At the r²SCAN level, Fe2Pd8In (C2/m) shows a Bader partial charge averaged over Fe sites of 0.81 e, a Bader partial charge averaged over Pd sites of -0.30 e and a Bader partial charge averaged over In sites of 0.81 e.
At the r2SCAN+rVV10 level, C19H18O (C2) shows a Bader partial charge averaged over C sites of 0.01 e, a Bader partial charge averaged over H sites of 0.05 e and a Bader partial charge averaged over O sites of -1.19 e.